Computed values

We ran rSCAN on Sr8N4O (space group F-43m) and found that its conduction-band effective mass is 0.77 m_0.
When WNbCo3Al3 (space group P4mm) is calculated with PET-OMat-S (machine-learned potential), the V/N is 13.8 Å³ per atom.
We ran DFT-r2SCAN on a neutral H_i center in NiO6SrTe (space group P312, trigonal) (supercell of 27 atoms) and found that its total spin magnetic moment of the cell is 1 μ_B and its highest spin magnetic moment among all atomic sites is 0.850 μ_B.
When V2WCr3 (space group Cmmm) is calculated with DFT-HSE06, the calculated band gap is 0.00 eV.
When a (11-20) slab of Al2B2P3Sb (space group R3m, rhombohedral) (9.1 Å thick film) is calculated with HLE17, the EA is 5.16 eV.
We ran DFT-PBEsol on a neutral Ni_Rh center (next to 8 Ni and 4 Rh) in Ni2Rh3 (space group I4/mmm, tetragonal) (25-atom simulation cell, Ni-rich chemical potentials) and found that its E_f is 0.15 eV.
We ran DFT-HSE06 on I2Sn (space group C2/m, monoclinic) and found that its calculated largest gap near EF is 2.227 eV and its calculated HOMO-LUMO gap is 2.227 eV. In the lab, it shows a band gap of 2.4 eV.
We ran DFT-HSE06 on a C_N center in AuMn3N (space group Pm-3m, cubic) (1 of 8 replaced) (remark: not the ground state) and found that its substitution energy E_sub is 1.30 eV.